With RPA on RPBE's orbitals, for r2SCAN's lowest face, we obtain for Al2CS (Pmc21) a surface energy by the RPA of 0.71 J/m².
Calculations on HfZnGaAl (Pmmm) with RPA on RPBE's orbitals, for r2SCAN's lowest face yield a surface energy by the RPA of 1.57 J/m².
Calculations on orthorhombic MgVOsIr (Pmma, #51) with RPA on RPBE's orbitals, for r2SCAN's lowest face yield a surface energy by the RPA of 1.95 J/m².
Calculations on tetragonal OsBeSi (I4mm, #107) with RPA on RPBE's orbitals, for r2SCAN's lowest face yield a surface energy by the RPA of 2.67 J/m².
With RPA on RPBE's orbitals, for r2SCAN's lowest face, we obtain for tetragonal Re2Al (I4/mmm, #139) a surface energy by the RPA of 3.09 J/m².
Calculations on CuZn2Al (Pmm2) with RPA on RPBE's orbitals, for r2SCAN's lowest face yield a surface energy by the RPA of 0.76 J/m².
Calculations on Rh2TiAl (I4/mmm) with RPA on RPBE's orbitals, for r2SCAN's lowest face yield a surface energy by the RPA of 2.19 J/m².
With RPA on RPBE's orbitals, for r2SCAN+rVV10's lowest face, we obtain for hexagonal Mg2InN (P63/mmc, #194) a surface energy by the RPA of 0.79 J/m².
With RPA on RPBE's orbitals, for r2SCAN's lowest face, we obtain for hexagonal ZrNbNi6 (P-6m2, #187) a surface energy by the RPA of 2.38 J/m².
Calculations on cubic LiScCuAl (F-43m, #216) with RPA on RPBE's orbitals, for r2SCAN's lowest face yield a surface energy by the RPA of 1.50 J/m².
With RPA on RPBE's orbitals, for r2SCAN's lowest face, we obtain for rhombohedral Y2Os3Ir (R-3m, #166) a surface energy by the RPA of 2.39 J/m².
With RPA on RPBE's orbitals, for r2SCAN+rVV10's lowest face, we obtain for rock-salt ScS a surface energy by the RPA of 0.78 J/m².
With RPA on RPBE's orbitals, for r2SCAN's lowest face, we obtain for tetragonal RuCuAl2 (P4/mmm, #123) a surface energy by the RPA of 1.79 J/m².
With RPA on RPBE's orbitals, for r2SCAN's lowest face, we obtain for orthorhombic Mg2OS (Pmmn, #59) a surface energy by the RPA of 0.74 J/m².
With RPA on RPBE's orbitals, for r2SCAN's lowest face, we obtain for orthorhombic WRePt2 (Pmm2, #25) a surface energy by the RPA of 2.92 J/m².
Calculations on cubic MgRh3B (Pm-3m, #221) with RPA on RPBE's orbitals, for r2SCAN+rVV10's lowest face yield a surface energy by the RPA of 2.23 J/m².
With RPA on RPBE's orbitals, for r2SCAN's lowest face, we obtain for rhombohedral SrHfP2 (R-3m, #166) a surface energy by the RPA of 0.73 J/m².
With RPA on RPBE's orbitals, for r2SCAN's lowest face, we obtain for cubic SrTiO3 (Pm-3m) a surface energy by the RPA of 1.25 J/m².
With RPA on RPBE's orbitals, for r2SCAN+rVV10's lowest face, we obtain for η-TiNi3 (P63/mmc, #194) a surface energy by the RPA of 2.62 J/m².
With RPA on RPBE's orbitals, for r2SCAN+rVV10's lowest face, we obtain for orthorhombic NaTaN2 (Pmmn, #59) a surface energy by the RPA of 0.74 J/m².
With RPA on RPBE's orbitals, for r2SCAN's lowest face, we obtain for tetragonal Ni2CuAl (I4/mmm, #139) a surface energy by the RPA of 2.09 J/m².
With RPA on RPBE's orbitals, for r2SCAN's lowest face, we obtain for D022 TiAl3 a surface energy by the RPA of 1.66 J/m².
Calculations on cubic Li2CuAl (F-43m, #216) with RPA on RPBE's orbitals, for r2SCAN's lowest face yield a surface energy by the RPA of 0.90 J/m².
With RPA on RPBE's orbitals, for r2SCAN's lowest face, we obtain for tetragonal BaO2 a surface energy by the RPA of 0.41 J/m².